formation of [Cu(C$_{2}$H$_{7}$NO)$_{2}$]⁺ from [Cu(C$_{2}$H$_{7}$NO)(H$_{2}$O)$_{2}$]⁺ and C$_{2}$H$_{7}$NO in water with loss of 2 H$_{2}$O, ligand, in any protonation state: ethanolamine | r2SCAN-D4/SMD//B3LYP-D4 with no outer waters (remark: the same calculation in ωB97M-V/SMD missed its lab check; the method's mean absolute error on like measurements is 8.8 log units) | log10 of the stability constant at 25 °C: 8.7
aqueous complexation reaction [Fe(H$_{2}$O)$_{6}$]3+ + CH$_{5}$N = [Fe(CH$_{5}$N)(H$_{2}$O)$_{5}$]3+ + H$_{2}$O, ligand, in any protonation state: methylamine | r2SCAN-D4/SMD//B3LYP-D4 with no outer waters (remark: the same calculation in ωB97M-V/SMD missed its lab check; the method's mean absolute error on like measurements is 8.8 log units) | log10 of the stability constant at 25 °C: 6.7
reaction [Cr(H$_{2}$O)$_{6}$]³⁺ + C$_{6}$H$_{4}$N$_{3}$⁻ ⇌ [Cr(C$_{6}$H$_{5}$N$_{3}$)(OH)(H$_{2}$O)$_{4}$]²⁺ + H$_{2}$O in aqueous solution, ligand, in any protonation state: benzotriazole | PBE0-D3(BJ)/SMD//B3LYP-D4 with 12 explicit outer waters (remark: the same calculation in ωB97M-V/SMD missed its lab check; the method's mean absolute error on like measurements is 2.2 log units) | log10 of the stability constant at 25 °C: 5.6
conversion of aqueous [Al(C$_{2}$H$_{3}$O$_{2}$)(H$_{2}$O)$_{5}$]²⁺ to [Al(C$_{2}$H$_{3}$O$_{2}$)$_{2}$(H$_{2}$O)$_{4}$]⁺ by uptake of C$_{2}$H$_{3}$O$_{2}$⁻ and loss of H$_{2}$O, ligand, in any protonation state: acetate | r2SCAN-D4/SMD//B3LYP-D4 with no outer waters (remark: the same calculation in ωB97M-V/SMD missed its lab check; the method's mean absolute error on like measurements is 8.8 log units) | log10 of the stability constant at 25 °C: 11.1
[Ni(H$_{2}$O)$_{6}$]²⁺ + C$_{4}$H$_{4}$O$_{6}$²⁻ = [Ni(C$_{4}$H$_{4}$O$_{6}$)(H$_{2}$O)$_{5}$] + H$_{2}$O (aqueous), ligand, in any protonation state: L-tartrate | r2SCAN-D4/SMD//B3LYP-D4 with no outer waters (remark: the same calculation in ωB97M-V/SMD missed its lab check; the method's mean absolute error on like measurements is 8.8 log units) | log10 of the stability constant at 25 °C: 11.5
aqueous-phase ligand substitution [Cu(H$_{2}$O)$_{6}$]²⁺ + HO$_{2}$⁻ → [Cu(HO$_{2}$)(H$_{2}$O)$_{4}$]⁺ + 2 H$_{2}$O, ligand, in any protonation state: peroxide | ωB97M-V/SMD//B3LYP-D4 with no outer waters (remark: this method missed its lab check; the method's mean absolute error on like measurements is 8.1 log units) | log10 of the stability constant at 25 °C: 16.0 | standard-state reaction Gibbs free energy (25 °C): -91.4 kJ/mol
the aqueous equilibrium [Ru(H2O)6]³⁺ + C8H4O4²⁻ ⇌ [Ru(C8H5O4)(OH)(H2O)4]⁺ + H2O, ligand, in any protonation state: phthalate | PBE0-D3(BJ)/SMD//B3LYP-D4 with 12 explicit outer waters (remark: the same calculation in ωB97M-V/SMD missed its lab check; the method's mean absolute error on like measurements is 2.2 log units) | log10 of the stability constant at 25 °C: 8.6
[Co(H$_{2}$O)$_{6}$]²⁺ + C$_{4}$H$_{4}$O$_{4}$²⁻ = [Co(C$_{4}$H$_{4}$O$_{4}$)(H$_{2}$O)$_{5}$] + H$_{2}$O (aqueous), ligand, in any protonation state: succinate | LC-ωPBE-D3(BJ)/SMD//B3LYP-D4 with no outer waters (remark: the same calculation in ωB97M-V/SMD missed its lab check; the method's mean absolute error on like measurements is 8.8 log units) | log10 of the stability constant at 25 °C: 12.5